BaYCuO3 (space group C2/m) by DFT (r2SCAN) -> enthalpy of formation -2.6 eV per atom